Q: What does r²SCAN give for Zr2PtGa2 (P4/mbm, #127)?
A: The unit-cell edge length a is 6.513 angstrom, the c-axis length is 4.201 angstrom, the mass density is 9.634 g/cm3, the ⟨dNN⟩ is 2.603 angstrom and the closest atom–atom distance is 2.490 angstrom.

Q: What does DFT-LDA give for a neutral N vacancy in HgZnC4N4S4 (P1) (28-atom cell, from the pure elements) (remark: doubtful: it includes the strain energy of another functional's geometry)?
A: The E_f is 3.18 eV.